{"compound": "SiH₃SiH₂* on I-precovered Mo(321), 5.4 I nm⁻²", "system": "surface cell area 1.11 nm²", "method": "optB88-vdW//rev-vdW-DF2", "remark": "the same calculation in rev-vdW-DF2 missed its lab check on clean surfaces; an adsorbate has partly split; an adsorbed state may be short-lived", "formation energy (against SiH4(g) and H2(g)) [eV]": -1.26, "change in adsorption energy from the clean surface (positive if weaker) [eV]": 1.77}
{"compound": "polar orthorhombic (Pca21) HfO2 with La on 6.25% of the cation sites, compensating vacancies on 1.56% of the O sites and uncompensated vacancies on 1.56% of the O sites", "system": "stress-free, one quasi-random Hf30La2O62 cell, uniform polarization reversal through the tetragonal structure", "method": "r2SCAN", "remark": "not checked against measurements; the tetragonal structure is distorted", "switching barrier [meV per formula unit]": 74.0, "energy of the reversed state relative to the start, with the dopants left in place [meV per formula unit]": 53.6, "spontaneous polarization (half the charge switched along c) [μC/cm²]": 42.1}
{"compound": "(0001)-oriented wurtzite-phase ZnO, surface-hydroxylated to 5.6 bridging OH groups/nm²", "system": "surface Zn atom (bonded to 4 O; 1.3 Å below the adsorbate-free surface's top heavy atom) beside the adsorbed product of the step OH* + H2O2 → OOH* + H2O, adsorbed at an areal density of 0.92/nm²", "method": "PBEsol ΔSCF on r²SCAN+rVV10 geometries", "remark": "the slab has an unscreened polarization field; the slab's own field lowers the top's lines by roughly 0.2 eV against the substrate's; the product may have lower forms", "core-level Zn 2p3/2 binding-energy shift (relative to the substrate's own line) [eV]": 0.60}
{"compound": "wurtzite AlN", "space_group": "P63mc", "system": "Ga on Al's site next to a vacancy of N, charge 0, spin 1/2, about C1 symmetry, nucleus: Al with 3 N at 1.88 to 1.91 Å, 3.09 Å from the atom with the most spin", "method": "r²SCAN on HSE06 geometries", "quadrupole coupling eQVzz/h of ²⁷Al [MHz]": 8.60, "net spin on the atom (in its Voronoi cell) [electrons]": 0.123}
{"compound": "zinc-blende InP", "space_group": "F-43m, cubic", "system": "substitutional W impurity at the In site, uncharged, spin moment 1 μ_B per defect, 1e20 defects per cm³", "method": "r²SCAN + T-matrix and Boltzmann transport", "remark": "this method missed its lab check; leaves out scattering by the defect's spin or reorientation; sensitive to a small gap between the defect's levels", "mean phonon-defect scattering rate from the mass change alone (0.5 THz) [ns⁻¹]": 0.020, "mean phonon-defect scattering rate from the mass change alone (1 THz) [ns⁻¹]": 0.60, "mean phonon-defect scattering rate from the mass change alone (1.5 THz) [ns⁻¹]": 15, "mean phonon-defect scattering rate from the mass change alone (2 THz) [ns⁻¹]": 21, "mean phonon-defect scattering rate from the mass change alone (3 THz) [ns⁻¹]": 11}
{"compound": "clean Ge(111) 2×2 surface with Ge adatoms", "system": "neutral Bi atom on Ge's site, 1.66 nm² surface cell", "method": "RPBE//r²SCAN+rVV10", "remark": "r2SCAN+rVV10 missed its lab check", "segregation energy from the sixth atomic layer to an adatom's place (negative if favourable) [eV]": -1.53, "segregation energy from the sixth atomic layer to the top atomic layer (a site that bears an adatom) (negative if favourable) [eV]": -1.08, "segregation energy from the sixth atomic layer to the top atomic layer (a threefold site) (negative if favourable) [eV]": -1.30, "segregation energy from the sixth atomic layer to the second atomic layer (negative if favourable) [eV]": -0.70, "segregation energy from the sixth atomic layer to the third atomic layer (negative if favourable) [eV]": -0.41}
{"compound": "h-BN", "space_group": "P63/mmc", "system": "O on N's site next to a vacancy of B, at the measured lattice, charge -1, spin 1/2, about C2v symmetry", "method": "HSE06", "net spin on all the B atoms [electrons]": 0.01, "net spin on all the N atoms [electrons]": 0.99, "net spin on all the O atoms [electrons]": 0.00}
{"compound": "a-In–Ga–Zn–O with cation ratio In:Ga:Zn = 2:1:3", "system": "O atom (neighbours Ga at 1.84 Å (which has 4 O), Zn at 2.01 Å (3 O), Zn at 2.07 Å (4 O), In at 2.23 Å (6 O); 2.29 Å from the defect) at an O vacancy (charge +2; the missing O was bonded to 1 Ga and 2 Zn; nearest metals Zn at 2.0 Å, Ga at 2.4 Å, Zn at 2.7 Å, Zn at 2.8 Å and Ga at 3.3 Å)", "method": "r2SCAN", "remark": "not checked against measurements; a learned potential made the glass; includes a lasting rearrangement of the glass; without the cell's charged background, about 0.2 eV higher per unit of positive charge; with the core hole its sign may differ", "initial-state O 1s binding-energy shift (relative to its element's mean in the defect-free film) [eV]": 0.40, "initial-state O 1s binding-energy shift (relative to the same atom without the defect) [eV]": 0.77}
{"compound": "Ru(CO)₄ + HBr → RuHBr(CO)₄ (gas phase, oxidative addition)", "method": "ωB97X-D3(BJ)", "Hirshfeld charge on the Ru in the first reactant [e]": 0.13, "Br-H distance (reacting bond in the second reactant) [Å]": 1.42, "Br-H Mayer bond order (reacting bond in the second reactant)": 0.99, "Hirshfeld charge on the Br in the second reactant [e]": -0.10}
{"compound": "decomposition of surface-bound SiCl₄ to surface-bound SiCl₃ and Cl on Si-terminated IrSi(011) (b < a < c) bearing an Si precoverage of 7.6 per nm²", "system": "surface cell area 1.57 nm²", "method": "rev-vdW-DF2", "remark": "this method missed its lab check on clean surfaces' barriers; the saddle is mainly another motion than the bond's breaking; it binds differently on the clean surface", "energy of the transition state less that on the clean surface, both relative to the gas [eV]": -0.39}
{"compound": "Al(Me-amd)(CH₃)₂ on the Al-terminated NiAl(100) surface", "system": "Me-amd: N,N'-dimethylacetamidinate", "method": "r²SCAN+rVV10//rev-vdW-DF2", "remark": "the same calculation in rev-vdW-DF2 missed its lab check; some starts fell apart, so it may be short-lived", "adsorption energy (negative if bound) [eV]": -3.34, "formation energy (against Al(s), CH4(g), NH3(g) and H2(g)) [eV]": 1.92}
{"compound": "WSe₂ monolayer", "system": "one impact of a neutral 25 eV Ar atom, perpendicular impact aimed 0.51 Å off the topmost Se and 1.48 Å off W 1.7 Å under the top, slab held at 0 K, depths counted downward from the highest host atom, negative above it", "method": "r²SCAN molecular dynamics", "remark": "one trajectory, not a mean", "distance from the projectile to its nearest atom (at 42.4 fs) [Å]": 2.46, "distance from the projectile to its nearest atom (at 54.7 fs) [Å]": 2.37, "distance from the projectile to its nearest atom (at 66.8 fs) [Å]": 2.67, "distance from the projectile to its nearest atom (at 78.3 fs) [Å]": 3.14, "distance from the projectile to its nearest atom (at 89.5 fs) [Å]": 3.63, "distance from the projectile to its nearest atom (at 100.7 fs) [Å]": 4.13}
{"compound": "Ti₅Si₃", "space_group": "P6₃/mcm, hexagonal", "system": "Irᵢ diffusion", "method": "RPBE on r²SCAN geometries", "remark": "not checked against measurements; a structure wasn't relaxed in its final electronic state", "migration barrier (along [001]) [eV]": 0.36, "migration barrier (in all three dimensions) [eV]": 2.30, "solution energy at the highest saddle (against bulk Ir) [eV]": 0.92}
{"compound": "Ga-Zn-O in the amorphous phase (Ga:Zn at. ratio 5:1)", "system": "O atom (of a hydroxyl; neighbours Ga at 1.91 Å (which has 5 O), Ga at 1.91 Å (6 O); H at 0.971 Å; 0.97 Å from the defect) at interstitial H (charge +1; as a hydroxyl; nearest metals Ga at 2.3 Å, Ga at 2.4 Å, Ga at 2.7 Å, Ga at 2.9 Å and Ga at 3.1 Å)", "method": "r²SCAN ΔSCF", "remark": "a learned potential made the glass; without the cell's charged background, about 0.2 eV higher per unit of positive charge", "core-level O 1s binding-energy shift (relative to its element's mean in the defect-free film) [eV]": 1.04}
{"compound": "NiCl₂ on the Si-terminated (111) surface of NiSi₂ precovered with 6.1 I/nm²", "system": "surface cell area 1.15 nm²", "method": "RPBE//rev-vdW-DF2", "remark": "the same calculation in rev-vdW-DF2 missed its lab check on clean surfaces; a bond is so stretched that an adsorbate may be little more than its pieces; it may split as it lands", "change in adsorption energy from the clean surface (positive if weaker) [eV]": 0.73}
{"compound": "Hf(NH₂)Cl* → Hf(NH)Cl* + H* on HfN(100)", "method": "non-spin-polarized r²SCAN+rVV10//rev-vdW-DF2", "remark": "the same calculation in rev-vdW-DF2 missed its lab check; these minima needn't be the lowest", "forward barrier from the local minimum just before the transition state [eV]": 0.828, "reverse barrier from the local minimum just after the transition state [eV]": 1.756}
{"compound": "TiSi₂", "space_group": "Fddd, orthorhombic", "system": "unsupported (001) film with a thickness of 1.07 nm, made, slab of 5 atomic planes plus an ordered array of 5.1 chlorine adatoms per nm² on the upper face, indexed with a shortest and c longest", "method": "r2SCAN", "height of Cl above the film's highest atom [Å]": 2.24, "shortest distance from adsorbed Cl to Ti [Å]": 2.24}
{"compound": "the reaction N2O* → N2* + O* on Rh(111) precovered with 9.9 O per nm²", "system": "1.01 nm² cell", "method": "harmonic transition-state theory on r²SCAN+rVV10//rev-vdW-DF2", "remark": "the same calculation in rev-vdW-DF2 missed its lab check on clean surfaces' barriers; the layer rearranges into a higher form than its reference, and a lower one may exist; the barrier may be far too high, as the path may not begin at the reactant's lowest pose; the search may have missed a lower arrangement of the layer; the slab's lower magnetic state isn't used", "log10 of the backward rate constant in s⁻¹ (300 °C, per site at unit coverages)": -12.0}
{"compound": "anatase TiO₂(001) hydroxylated to 4.7 terminal OH groups/nm²", "system": "Ti atom (in Cl3Ti; bonded to 3 Cl, and to 2 O of the surface) of the adsorbed product of the step O-H* + TiCl4 → O-TiCl3* + HCl, adsorbed at an areal density of 0.78/nm²", "method": "r²SCAN ΔSCF on r²SCAN+rVV10 geometries", "remark": "not checked against measurements; the real surface's full reconstruction is left out; the product may have lower forms; less sure for a transition metal in a compound", "core-level Ti 2p3/2 binding-energy shift (relative to Ti bonded to 4 Cl in gaseous TiCl4) [eV]": -1.89, "initial-state part of the Ti 2p3/2 shift (relative to Ti bonded to 4 Cl in gaseous TiCl4) [eV]": -0.62}
{"compound": "cristobalite-like GeSe₂", "space_group": "I-42d, tetragonal", "system": "substitutional Ba impurity at the Ge site", "method": "r²SCAN+rVV10", "remark": "this charge state isn't settled", "local moment on the Ba atom (charge +1, in its PAW sphere) [μB]": 0.01}
{"compound": "a-In–Ga–Zn–O with cation ratio In:Ga:Zn = 2:2:1", "system": "O atom (neighbours Ga at 1.86 Å (which has 4 O), In at 2.10 Å (5 O), In at 2.13 Å (6 O)), undefected host, quenched structure no. 5, broadening width 1 eV, energies corrected to reproduce the experimental peak in ZnO", "method": "r²SCAN with half a core hole", "remark": "such values missed their lab check; a learned potential made the glass", "onset of the O K-edge absorption (where the cross-section reaches 0.25 Mb) [eV]": 531.48, "centroid of the O K-edge absorption (over 528 to 548 eV) [eV]": 538.96, "peak energy of the O K-edge absorption (1st of 3 peaks) [eV]": 534.7, "peak energy of the O K-edge absorption (2nd of 3 peaks) [eV]": 537.9, "peak energy of the O K-edge absorption (3rd of 3 peaks) [eV]": 544.8}
{"compound": "gas-phase reaction SiMe3(NMe2) + HF → SiMe3F + HNMe2", "method": "transition-state theory on PBE0-D3(BJ)", "remark": "not checked against measurements; the barrier from the reactants' complex may be much higher", "log10 of the rate per molecule in s⁻¹ under 100 Pa of the co-reactant (200 °C)": 0.5, "log10 of the rate per molecule in s⁻¹ under 100 Pa of the co-reactant (300 °C)": 0.7, "log10 of the rate per molecule in s⁻¹ under 100 Pa of the co-reactant (400 °C)": 0.9}
{"compound": "amorphous In-Ga-Zn oxide (In:Ga:Zn = 10:1:1)", "system": "O atom (bonded to 2 In and 1 Zn; to 3 In and 1 Zn without the defect; 3.85 Å from the defect) at an O vacancy (charge 0; the missing O was bonded to 3 In; nearest metals In at 2.1 Å, In at 2.2 Å, In at 2.8 Å, In at 3.6 Å and In at 3.6 Å)", "method": "r2SCAN", "remark": "not checked against measurements; a learned potential made the glass; it may ionize in a larger cell; includes a lasting rearrangement of the glass; with the core hole its sign may differ", "initial-state O 1s binding-energy shift (relative to its element's mean in the defect-free film) [eV]": -0.43, "initial-state O 1s binding-energy shift (relative to the same atom without the defect) [eV]": -0.53}
{"compound": "α-cristobalite SiO₂(101) surface with 4.9 single silanol groups per nm²", "system": "adsorbed product of the step O-Hf(NEtMe)3* + O → O-HfO(NEtMe)2* + NEtMe (earlier: Hf(NEtMe)4 binds at O-H and loses NEtMe as HNEtMe), adsorbed at an areal density of 0.61/nm²", "method": "r²SCAN on r²SCAN+rVV10 geometries", "remark": "the product may have lower forms", "shift of the vacuum level by the adsorbate (relative to the adsorbate-free surface) [eV]": -0.89}